The P_Si-O_i associate in alpha-quartz silicon dioxide (charge 0, spin 1/2, about C2 symmetry, nucleus: O with 1 Si at 1.61 Å and 1 P at 1.65 Å, 2.14 Å from the atom with the most spin, mean of 2 alike) was studied in r2SCAN on HSE06 geometries, where its ¹⁷O quadrupolar coupling constant CQ equals -6.45 MHz and its spin density integrated over the atom's Voronoi cell equals 0.129 electrons.